Task: estimate the r2SCAN+rVV10 result for the LaAuI2 (20-1) surface (space group #12).
Answer: surface energy 0.26 J/m²

Q: What does DFT-r2SCAN give for Pb2HfO4 (space group #135)?
A: The magnetic moment is 0.00 μB per atom.